reaction Ir(EtCp)(cod)* → Ir(cyclo[C(CHCH3)CHCHCHCH])(cod)* + H* on Ir(211) precovered with 7.7 NH per nm², 1.82 nm² cell, cod: 1,5-cyclooctadiene by rev-vdW-DF2 (remark: this method missed its lab check on clean surfaces' barriers) → apparent activation energy relative to the gas-phase reactant 0.42 eV
Al(CH3)3* → Al(CH3)2* + CH3* on Ru(10-15) with 7.4 CH3/nm² preadsorbed, 1.35 nm² surface supercell by optB88-vdW//rev-vdW-DF2 (remark: the same calculation in rev-vdW-DF2 missed its lab check on clean surfaces' barriers; the layer rearranges into a higher form than its reference, and a lower one may exist; any barrier to entering the layer is left out) → apparent activation energy relative to the gas-phase reactant -0.85 eV